Simulation summary

- Pt2Ge2TeS (space group P21): r²SCAN shortest distance from Te to its first shell of neighbours 2.596 Å, longest distance from Te to its first shell of neighbours 2.638 Å
- Cd2HgSeTe2 (space group Cm): HSE shortest distance from Te to its first shell of neighbours 2.822 Å, longest distance from Te to its first shell of neighbours 2.846 Å
- BiSbSTe2 (space group No. 8): r2SCAN+D3(BJ) shortest distance from Te to its first shell of neighbours 2.920 Å, longest distance from Te to its first shell of neighbours 3.183 Å
- AuGeTe4 (space group No. 12): GGA-PBEsol shortest distance from Te to its first shell of neighbours 2.775 Å, longest distance from Te to its first shell of neighbours 3.249 Å